* TaLaCd2N4 [I-4m2, tetragonal], at 6 GPa: GGA-PBE electronic density of states near the Fermi level (within about 0.2 eV) 0.061 states/eV per atom
* 1T-VTe2 [P-3m1, trigonal]: LDA electronic density of states near the Fermi level (within about 0.2 eV) 0.734 states/eV per atom, average electron speed at the Fermi level 3.060 10⁵ m/s, electron spin polarization in an energy window around EF 0.36 %, maximum atom-resolved spin moment 0.712 μ_B
* ReMo2S5Se, ultrathin sheet: GGA-PBEsol electronic density of states near the Fermi level (within about 0.2 eV) 0.480 states/eV per atom
* Sn3VS8, ultrathin sheet, +0.75% biaxial strain in its plane: GGA-PBE (remark: doubtful: the cells may be in different spin or electronic states, so their differences needn't come from the stated change) electronic density of states near the Fermi level (within about 0.2 eV) 0.318 states/eV per atom, electron spin polarization in an energy window around EF 97.25 %, maximum atom-resolved spin moment 0.869 μ_B
* InAg2 [Cm, monoclinic]: GGA-PBE electronic density of states near the Fermi level (within about 0.2 eV) 0.258 states/eV per atom
* W2VCN2 [Cm, monoclinic], -1.5% biaxial strain in the (010) plane: r²SCAN electronic density of states near the Fermi level (within about 0.2 eV) 0.311 states/eV per atom
* RuO2 [I41/amd, tetragonal]: r²SCAN electronic density of states near the Fermi level (within about 0.2 eV) 0.590 states/eV per atom, relative total energy (Pa-3 phase taken as zero) 161.3 meV atom⁻¹
* WMo3 [P2/m], +3% biaxial strain in the (001) plane: PW91 electronic density of states near the Fermi level (within about 0.2 eV) 0.590 states/eV per atom
* Sr2N [R-3m, rhombohedral], +2.4% uniaxial strain along [0001]: WC electronic density of states near the Fermi level (within about 0.2 eV) 0.275 states/eV per atom, average electron speed at the Fermi level 5.363 10⁵ m/s, total energy per atom referenced to zero strain 2.743 meV atom⁻¹, uniaxial stress σ (positive in tension) 1.331 GPa
* α-SnO, -1.5% biaxial strain in the (001) plane: PBEsol+D3(BJ) electronic density of states near the Fermi level (within about 0.2 eV) 0.063 states/eV per atom
* GeC3Si6 [Cm, monoclinic], -1% biaxial strain in the (001) plane: GGA-PBE electronic density of states near the Fermi level (within about 0.2 eV) 0.137 states/eV per atom
* Ni4ZrCaGe4 [C2/m, monoclinic], -1% biaxial strain in the (100) plane: GGA-PBEsol electronic density of states near the Fermi level (within about 0.2 eV) 0.735 states/eV per atom, total energy per atom referenced to zero strain 1.556 meV atom⁻¹, half-trace of the in-plane stress tensor (compression negative) -1.445 GPa
* Ag2YBaO5 [P4/mmm, tetragonal], on the lattice of BaYCu2O5: GGA-PBE electronic density of states near the Fermi level (within about 0.2 eV) 0.278 states/eV per atom
* ordered Hf0.5Zr0.5BiBr, ultrathin sheet, +0.5% biaxial strain in its plane: LDA electronic density of states near the Fermi level (within about 0.2 eV) 0.511 states/eV per atom
* NiSi [Fm-3m, cubic]: GGA-PBEsol electronic density of states near the Fermi level (within about 0.2 eV) 0.588 states/eV per atom, average electron speed at the Fermi level 7.947 10⁵ m/s
* HfTe2 [P-3m1]: PBE+D3(BJ) electronic density of states near the Fermi level (within about 0.2 eV) 0.296 states/eV per atom, average electron speed at the Fermi level 5.143 10⁵ m/s
* Ga2La [P6/mmm, hexagonal]: r²SCAN electronic density of states near the Fermi level (within about 0.2 eV) 0.460 states/eV per atom, average electron speed at the Fermi level 5.218 10⁵ m/s
* RuPI [P-6m2, hexagonal]: optB88-vdW electronic density of states near the Fermi level (within about 0.2 eV) 1.346 states/eV per atom
* AlMnLa2S6 [P4/mmm, tetragonal]: GGA-PBE (remark: doubtful) electronic density of states near the Fermi level (within about 0.2 eV) 0.110 states/eV per atom, electron spin polarization in an energy window around EF 17.11 %, maximum atom-resolved spin moment 3.550 μ_B
* SnPbHg2S4 [Cmmm, orthorhombic]: LDA electronic density of states near the Fermi level (within about 0.2 eV) 0.228 states/eV per atom
* Pt2FeMn [I-4m2, tetragonal], -1% uniaxial strain along [001]: r²SCAN+rVV10 electronic density of states near the Fermi level (within about 0.2 eV) 0.498 states/eV per atom, average electron speed at the Fermi level 4.355 10⁵ m/s, electron spin polarization in an energy window around EF 42.11 %, maximum atom-resolved spin moment 3.911 μ_B
* Fe [Fm-3m, cubic]: GGA-PBEsol electronic density of states near the Fermi level (within about 0.2 eV) 1.636 states/eV per atom, average electron speed at the Fermi level 3.779 10⁵ m/s, electron spin polarization in an energy window around EF -8.25 %, G_VRH 188.6 GPa, Hill-averaged Young's modulus 467.8 GPa, elastic modulus C44 261.6 GPa [measured: Fe (alpha, bcc, Im-3m): shear modulus 80.26 GPa; Fe (ferrite (bcc), Im-3m): Young's modulus 211 GPa (293 K, dynamic technique)]
* AlW [Imma, orthorhombic]: r²SCAN electronic density of states near the Fermi level (within about 0.2 eV) 0.530 states/eV per atom
* Ni2Ge [P63/mmc, hexagonal]: GGA-PBEsol electronic density of states near the Fermi level (within about 0.2 eV) 0.608 states/eV per atom
* WHfCAl [R3m, rhombohedral]: optB86b-vdW electronic density of states near the Fermi level (within about 0.2 eV) 0.456 states/eV per atom, average electron speed at the Fermi level 3.919 10⁵ m/s
* WGeSi [Cmcm, orthorhombic]: r²SCAN (remark: doubtful) electronic density of states near the Fermi level (within about 0.2 eV) 0.110 states/eV per atom
* GaVC2 [P3m1], +1.2% biaxial strain in the (0001) plane: r²SCAN electronic density of states near the Fermi level (within about 0.2 eV) 0.267 states/eV per atom
* TiVO3 [Pm-3m, cubic], at 4 GPa: LDA electronic density of states near the Fermi level (within about 0.2 eV) 0.769 states/eV per atom, electron spin polarization in an energy window around EF 98.05 %, maximum atom-resolved spin moment 3.070 μ_B
* BaSb2 [P6/mmm]: LDA electronic density of states near the Fermi level (within about 0.2 eV) 0.619 states/eV per atom, average electron speed at the Fermi level 4.984 10⁵ m/s
* PtFe [Pm-3m, cubic]: WC (remark: not the ground state) electronic density of states near the Fermi level (within about 0.2 eV) 1.377 states/eV per atom, average electron speed at the Fermi level 3.065 10⁵ m/s, electron spin polarization in an energy window around EF -81.01 %, maximum atom-resolved spin moment 3.009 μ_B [measured: PtFe (CuAuI type, P4/mmm): ordered moment 2.8 μB (for Fe, 300 K, atomically ordered)]
* CoCu3 [R-3m], -3% biaxial strain in the (11-20) plane: GGA-PBEsol electronic density of states near the Fermi level (within about 0.2 eV) 0.666 states/eV per atom, average electron speed at the Fermi level 4.177 10⁵ m/s, electron spin polarization in an energy window around EF -49.23 %, maximum atom-resolved spin moment 1.477 μ_B, total energy per atom referenced to zero strain 19.85 meV atom⁻¹, half-trace of the in-plane stress tensor (compression negative) -9.844 GPa
* Hf2Ba2N3F3 [P4mm, tetragonal]: LDA electronic density of states near the Fermi level (within about 0.2 eV) 0.120 states/eV per atom